Relaxed structures from a DFT study of MoCl5 adsorbed on bare TiN(111), ending in Ti

They can include metastable forms and reference structures, such as a clean host or a free molecule. Learned potentials proposed many of the starting structures, and made any amorphous part.

A slab (Cl5MoN36O12Ti48), relaxed in r2SCAN+rVV10 with the first 48 atoms held:
102
Lattice="10.3475 0 0 -5.1737 8.9612 0 0 0 29" pbc="T T F"
O 1.725 0 5
O 6.898 0 5
O -0.862 1.494 5
O 4.311 1.494 5
O 1.725 2.987 5
O 6.898 2.987 5
O -0.862 4.481 5
O 4.311 4.481 5
O -3.449 5.974 5
O 1.725 5.974 5
O -0.862 7.468 5
O 4.311 7.468 5
Ti 3.449 0 5.95
Ti 8.623 0 5.95
Ti 0.862 1.494 5.95
Ti 6.036 1.494 5.95
Ti -1.725 2.987 5.95
Ti 3.449 2.987 5.95
Ti 0.862 4.481 5.95
Ti 6.036 4.481 5.95
Ti -1.725 5.974 5.95
Ti 3.449 5.974 5.95
Ti -4.311 7.468 5.95
Ti 0.862 7.468 5.95
N 0 0 7.17
N 5.174 0 7.17
N 2.587 1.494 7.17
N 7.761 1.494 7.17
N 0 2.987 7.17
N 5.174 2.987 7.17
N -2.587 4.481 7.17
N 2.587 4.481 7.17
N 0 5.974 7.17
N 5.174 5.974 7.17
N -2.587 7.468 7.17
N 2.587 7.468 7.17
Ti 1.725 0 8.389
Ti 6.898 0 8.389
Ti -0.862 1.494 8.389
Ti 4.311 1.494 8.389
Ti 1.725 2.987 8.389
Ti 6.898 2.987 8.389
Ti -0.862 4.481 8.389
Ti 4.311 4.481 8.389
Ti -3.449 5.974 8.389
Ti 1.725 5.974 8.389
Ti -0.862 7.468 8.389
Ti 4.311 7.468 8.389
N 3.455 0.007 9.625
N 0.848 1.497 9.627
N 6.048 1.486 9.617
N 3.44 2.993 9.61
N 8.608 2.994 9.637
N 0.848 4.483 9.634
N 6.053 4.494 9.621
N -1.724 5.979 9.64
N 3.459 5.966 9.621
N -4.3 7.478 9.634
N 0.869 7.46 9.627
N 3.457 8.957 9.626
Ti 2.568 1.496 10.834
Ti 5.186 2.988 10.783
Ti 5.199 5.989 10.85
Ti 2.606 7.443 10.842
Ti 7.767 1.481 10.868
Ti -0.037 2.984 10.863
Ti -2.568 4.499 10.911
Ti 2.554 4.488 10.862
Ti -0.009 5.977 10.879
Ti -2.566 7.492 10.876
Ti 0.011 8.942 10.863
Ti -5.168 8.957 10.894
N 4.325 1.504 11.996
N 4.318 4.494 11.994
N 6.925 0.008 12.088
N 9.472 1.495 12.125
N 1.683 2.974 12.066
N 6.897 2.982 12.069
N -0.851 4.483 12.131
N -3.447 6.005 12.12
N 1.72 5.986 12.09
N 4.309 7.436 12.08
N -0.855 7.479 12.127
N -3.425 8.959 12.1
Ti 3.51 2.99 13.121
Ti 3.483 0.072 13.203
Ti 0.874 1.506 13.175
Ti 5.962 4.407 13.214
Ti 0.878 4.47 13.221
Ti 3.465 5.942 13.212
Ti -1.715 6.008 13.231
Ti 0.911 7.484 13.173
Ti 6.026 7.46 13.237
Ti 3.439 8.924 13.18
Ti 5.95 1.599 13.254
Ti 8.607 2.973 13.261
Cl 7.684 1.268 15.011
Cl 0.113 2.895 15.004
Mo 4.862 3.142 15.033
Cl 0.181 6.07 14.997
Cl -2.603 7.655 15.001
Cl 5.077 5.862 15.077

A slab (Cl5MoN36O12Ti48), relaxed in rev-vdW-DF2 with the first 48 atoms held:
102
Lattice="10.362 0 0 -5.181 8.9737 0 0 0 29.0406" pbc="T T F"
O 1.727 0 5.007
O 6.908 0 5.007
O -0.863 1.496 5.007
O 4.317 1.496 5.007
O 1.727 2.991 5.007
O 6.908 2.991 5.007
O -0.863 4.487 5.007
O 4.317 4.487 5.007
O -3.454 5.982 5.007
O 1.727 5.982 5.007
O -0.863 7.479 5.007
O 4.317 7.479 5.007
Ti 3.454 0 5.958
Ti 8.635 0 5.958
Ti 0.863 1.496 5.958
Ti 6.045 1.496 5.958
Ti -1.727 2.991 5.958
Ti 3.454 2.991 5.958
Ti 0.863 4.487 5.958
Ti 6.045 4.487 5.958
Ti -1.727 5.982 5.958
Ti 3.454 5.982 5.958
Ti -4.317 7.479 5.958
Ti 0.863 7.479 5.958
N 0 0 7.18
N 5.181 0 7.18
N 2.591 1.496 7.18
N 7.772 1.496 7.18
N 0 2.991 7.18
N 5.181 2.991 7.18
N -2.591 4.487 7.18
N 2.591 4.487 7.18
N 0 5.982 7.18
N 5.181 5.982 7.18
N -2.591 7.479 7.18
N 2.591 7.479 7.18
Ti 1.727 0 8.401
Ti 6.908 0 8.401
Ti -0.863 1.496 8.401
Ti 4.317 1.496 8.401
Ti 1.727 2.991 8.401
Ti 6.908 2.991 8.401
Ti -0.863 4.487 8.401
Ti 4.317 4.487 8.401
Ti -3.454 5.982 8.401
Ti 1.727 5.982 8.401
Ti -0.863 7.479 8.401
Ti 4.317 7.479 8.401
N 3.444 0.006 9.641
N 8.627 0.001 9.64
N 0.867 1.502 9.644
N 6.037 1.496 9.639
N -1.717 2.985 9.641
N 3.454 3 9.64
N 0.87 4.491 9.64
N 6.048 4.485 9.639
N -1.723 5.977 9.639
N 3.457 5.988 9.649
N -4.313 7.472 9.64
N 0.86 7.481 9.639
Ti 0.005 0.008 10.85
Ti 2.582 1.512 10.894
Ti 7.752 1.496 10.859
Ti 0.019 2.992 10.894
Ti 5.176 2.992 10.875
Ti 2.598 4.501 10.886
Ti 7.776 4.465 10.87
Ti 0.003 5.978 10.875
Ti 5.182 5.966 10.875
Ti -2.581 7.461 10.859
Ti 2.575 7.471 10.875
Ti -0.022 8.967 10.87
N 1.723 0.009 12.094
N 6.878 0.006 12.112
N -0.854 1.496 12.094
N 4.301 1.505 12.104
N 1.73 2.996 12.121
N 6.906 2.974 12.094
N -0.847 4.477 12.104
N 4.315 4.499 12.144
N -3.434 5.959 12.112
N 1.739 5.986 12.144
N -0.877 7.468 12.094
N 4.328 7.497 12.052
Ti 8.644 0.018 13.222
Ti 6.003 1.522 13.183
Ti 3.438 3.005 13.206
Ti 8.624 2.997 13.215
Ti 0.883 4.48 13.206
Ti 6.053 4.487 13.206
Ti -1.684 5.96 13.183
Ti -4.307 7.496 13.222
Ti 0.86 7.486 13.206
Ti -1.717 8.967 13.215
Ti 0.85 1.472 13.325
Ti 3.517 6.092 13.314
Cl 5.36 5.833 15.132
Cl 2.371 7.558 15.132
Cl 1.976 0.111 15.186
Cl -0.891 1.768 15.186
Mo 4.783 8.286 15.275
Cl 4.737 8.217 17.663

A slab (Cl5MoN36O12Ti48), relaxed in vdW-DF2 with the first 48 atoms held:
102
Lattice="10.6041 0 0 -5.3021 9.1834 0 0 0 29.7192" pbc="T T F"
O 1.768 0 5.124
O 7.069 0 5.124
O -0.883 1.531 5.124
O 4.418 1.531 5.124
O 1.768 3.061 5.124
O 7.069 3.061 5.124
O -0.883 4.592 5.124
O 4.418 4.592 5.124
O -3.535 6.122 5.124
O 1.768 6.122 5.124
O -0.883 7.653 5.124
O 4.418 7.653 5.124
Ti 3.534 0 6.098
Ti 8.837 0 6.098
Ti 0.883 1.531 6.098
Ti 6.186 1.531 6.098
Ti -1.768 3.061 6.098
Ti 3.534 3.061 6.098
Ti 0.883 4.592 6.098
Ti 6.186 4.592 6.098
Ti -1.768 6.122 6.098
Ti 3.534 6.122 6.098
Ti -4.418 7.653 6.098
Ti 0.883 7.653 6.098
N 0 0 7.348
N 5.302 0 7.348
N 2.651 1.531 7.348
N 7.953 1.531 7.348
N 0 3.061 7.348
N 5.302 3.061 7.348
N -2.651 4.592 7.348
N 2.651 4.592 7.348
N 0 6.122 7.348
N 5.302 6.122 7.348
N -2.651 7.653 7.348
N 2.651 7.653 7.348
Ti 1.768 0 8.597
Ti 7.069 0 8.597
Ti -0.883 1.531 8.597
Ti 4.418 1.531 8.597
Ti 1.768 3.061 8.597
Ti 7.069 3.061 8.597
Ti -0.883 4.592 8.597
Ti 4.418 4.592 8.597
Ti -3.535 6.122 8.597
Ti 1.768 6.122 8.597
Ti -0.883 7.653 8.597
Ti 4.418 7.653 8.597
N 3.536 0.001 9.85
N 0.877 1.53 9.863
N 6.177 1.537 9.856
N -1.764 3.056 9.862
N 3.538 3.076 9.861
N 0.894 4.581 9.863
N 6.187 4.609 9.866
N -1.762 6.114 9.851
N 3.544 6.129 9.875
N 0.888 7.651 9.859
N 6.182 7.655 9.865
N 3.532 9.182 9.866
Ti 7.929 1.521 11.12
Ti 2.645 1.559 11.106
Ti -0.008 3.044 11.14
Ti 5.296 3.09 11.121
Ti -2.632 4.575 11.113
Ti 0 6.099 11.112
Ti -2.654 7.628 11.096
Ti 2.633 7.652 11.128
Ti 0.004 9.179 11.112
Ti 5.294 9.173 11.133
Ti 2.679 4.613 11.151
Ti 5.307 6.156 11.185
N 1.786 0.007 12.275
N 4.424 1.558 12.341
N 7.048 3.048 12.349
N -0.89 7.627 12.342
N 9.7 1.551 12.404
N 1.774 3.072 12.399
N -0.882 4.584 12.413
N 4.435 4.581 12.427
N -3.525 6.128 12.421
N 1.769 6.142 12.39
N 1.76 9.181 12.414
N 4.415 7.655 12.458
Ti 8.841 0.021 13.49
Ti 6.165 1.56 13.518
Ti 8.783 3.074 13.514
Ti 0.901 4.601 13.501
Ti 6.221 4.582 13.497
Ti -1.748 6.171 13.498
Ti 0.86 7.621 13.492
Ti -1.772 9.163 13.466
Ti 0.931 1.493 13.575
Ti 3.522 3.001 13.558
Ti 3.539 6.095 13.566
Ti -4.295 7.81 13.683
Cl -0.146 3.226 15.354
Cl 5.405 5.957 15.366
Cl 2.499 7.792 15.361
Cl 4.38 1.48 15.473
Mo 1.986 0.315 15.575
Cl -4.966 8.92 17.15

A slab (Cl5MoN36O12Ti48), relaxed in rev-vdW-DF2 with the first 48 atoms held:
102
Lattice="10.362 0 0 -5.181 8.9737 0 0 0 29.0406" pbc="T T F"
O 1.727 0 5.007
O 6.908 0 5.007
O -0.863 1.496 5.007
O 4.317 1.496 5.007
O 1.727 2.991 5.007
O 6.908 2.991 5.007
O -0.863 4.487 5.007
O 4.317 4.487 5.007
O -3.454 5.982 5.007
O 1.727 5.982 5.007
O -0.863 7.479 5.007
O 4.317 7.479 5.007
Ti 3.454 0 5.958
Ti 8.635 0 5.958
Ti 0.863 1.496 5.958
Ti 6.045 1.496 5.958
Ti -1.727 2.991 5.958
Ti 3.454 2.991 5.958
Ti 0.863 4.487 5.958
Ti 6.045 4.487 5.958
Ti -1.727 5.982 5.958
Ti 3.454 5.982 5.958
Ti -4.317 7.479 5.958
Ti 0.863 7.479 5.958
N 0 0 7.18
N 5.181 0 7.18
N 2.591 1.496 7.18
N 7.772 1.496 7.18
N 0 2.991 7.18
N 5.181 2.991 7.18
N -2.591 4.487 7.18
N 2.591 4.487 7.18
N 0 5.982 7.18
N 5.181 5.982 7.18
N -2.591 7.479 7.18
N 2.591 7.479 7.18
Ti 1.727 0 8.401
Ti 6.908 0 8.401
Ti -0.863 1.496 8.401
Ti 4.317 1.496 8.401
Ti 1.727 2.991 8.401
Ti 6.908 2.991 8.401
Ti -0.863 4.487 8.401
Ti 4.317 4.487 8.401
Ti -3.454 5.982 8.401
Ti 1.727 5.982 8.401
Ti -0.863 7.479 8.401
Ti 4.317 7.479 8.401
N 3.46 0.005 9.639
N 0.849 1.498 9.64
N 6.056 1.487 9.631
N 3.445 2.997 9.624
N 0.849 4.489 9.647
N 6.062 4.5 9.636
N 3.463 5.974 9.636
N -4.306 7.489 9.648
N 0.869 7.47 9.641
N 3.462 8.97 9.64
N 8.62 3 9.65
N -1.726 5.987 9.653
Ti 2.573 1.497 10.846
Ti 5.192 2.994 10.8
Ti 7.778 1.485 10.878
Ti -0.033 2.987 10.875
Ti -2.572 4.506 10.924
Ti 2.558 4.491 10.876
Ti -0.006 5.984 10.891
Ti 5.204 5.996 10.861
Ti -2.572 7.5 10.887
Ti 2.608 7.458 10.854
Ti -5.177 8.968 10.909
Ti 0.011 8.955 10.877
N 4.331 1.504 12.018
N 4.324 4.497 12.025
N 1.748 0 12.121
N 6.931 0.006 12.108
N 9.487 1.494 12.139
N 1.69 2.98 12.088
N 6.908 2.99 12.088
N -3.45 6.007 12.142
N 1.725 5.99 12.111
N -0.855 7.491 12.139
N 4.318 7.45 12.105
N -0.86 4.488 12.154
Ti 3.52 2.986 13.14
Ti 3.479 0.063 13.216
Ti 0.873 1.518 13.187
Ti 5.968 4.413 13.233
Ti 0.865 4.475 13.239
Ti 3.476 5.954 13.215
Ti 0.903 7.483 13.185
Ti 3.434 8.947 13.193
Ti 5.97 1.597 13.26
Ti 8.626 2.96 13.277
Ti -1.711 6.029 13.252
Ti 6.048 7.46 13.252
Cl 7.691 1.264 15.042
Cl 0.12 2.896 15.034
Cl 0.187 6.081 15.028
Cl -2.606 7.674 15.032
Mo 4.905 3.086 15.052
Cl 5.076 5.887 15.088

A slab (Cl5MoN36O12Ti48), relaxed in vdW-DF2 with the first 48 atoms held:
102
Lattice="10.6041 0 0 -5.3021 9.1834 0 0 0 29.7192" pbc="T T F"
O 1.768 0 5.124
O 7.069 0 5.124
O -0.883 1.531 5.124
O 4.418 1.531 5.124
O 1.768 3.061 5.124
O 7.069 3.061 5.124
O -0.883 4.592 5.124
O 4.418 4.592 5.124
O -3.535 6.122 5.124
O 1.768 6.122 5.124
O -0.883 7.653 5.124
O 4.418 7.653 5.124
Ti 3.534 0 6.098
Ti 8.837 0 6.098
Ti 0.883 1.531 6.098
Ti 6.186 1.531 6.098
Ti -1.768 3.061 6.098
Ti 3.534 3.061 6.098
Ti 0.883 4.592 6.098
Ti 6.186 4.592 6.098
Ti -1.768 6.122 6.098
Ti 3.534 6.122 6.098
Ti -4.418 7.653 6.098
Ti 0.883 7.653 6.098
N 0 0 7.348
N 5.302 0 7.348
N 2.651 1.531 7.348
N 7.953 1.531 7.348
N 0 3.061 7.348
N 5.302 3.061 7.348
N -2.651 4.592 7.348
N 2.651 4.592 7.348
N 0 6.122 7.348
N 5.302 6.122 7.348
N -2.651 7.653 7.348
N 2.651 7.653 7.348
Ti 1.768 0 8.597
Ti 7.069 0 8.597
Ti -0.883 1.531 8.597
Ti 4.418 1.531 8.597
Ti 1.768 3.061 8.597
Ti 7.069 3.061 8.597
Ti -0.883 4.592 8.597
Ti 4.418 4.592 8.597
Ti -3.535 6.122 8.597
Ti 1.768 6.122 8.597
Ti -0.883 7.653 8.597
Ti 4.418 7.653 8.597
N 3.53 3.064 9.845
N 3.54 0.004 9.86
N 0.868 1.536 9.858
N 6.197 1.526 9.852
N 8.819 3.07 9.875
N 0.87 4.592 9.869
N 6.202 4.604 9.863
N -1.769 6.126 9.878
N 3.55 6.109 9.857
N 0.887 7.642 9.862
N -4.405 7.658 9.871
N 3.54 9.181 9.858
Ti 2.626 1.53 11.092
Ti 7.959 1.519 11.137
Ti -0.041 3.059 11.126
Ti 5.322 3.069 11.054
Ti 2.62 4.593 11.121
Ti 5.34 6.131 11.14
Ti 2.673 7.623 11.083
Ti -2.624 7.684 11.143
Ti -5.297 9.176 11.144
Ti 0.01 9.164 11.115
Ti -2.64 4.617 11.183
Ti -0.01 6.117 11.15
N 4.432 1.542 12.273
N 4.433 4.605 12.34
N 1.799 0.005 12.396
N 9.707 1.532 12.429
N 1.724 3.042 12.363
N 7.065 3.061 12.39
N -0.875 4.594 12.448
N 1.755 6.135 12.376
N 4.419 7.616 12.38
N -0.877 7.661 12.434
N 1.802 9.179 12.374
N -3.544 6.143 12.452
Ti 3.593 3.042 13.438
Ti 3.585 0.093 13.538
Ti 0.902 1.535 13.478
Ti 0.922 4.579 13.54
Ti 3.518 6.1 13.503
Ti -4.42 7.675 13.549
Ti 0.931 7.679 13.474
Ti 3.532 9.138 13.482
Ti 6.091 1.607 13.581
Ti 8.819 3.056 13.574
Ti 6.084 4.466 13.622
Ti -1.78 6.147 13.551
Cl 7.919 1.224 15.384
Mo 4.965 2.858 15.412
Cl 0.149 2.951 15.372
Cl 0.225 6.238 15.367
Cl 5.129 6.2 15.403
Cl -2.651 7.871 15.376
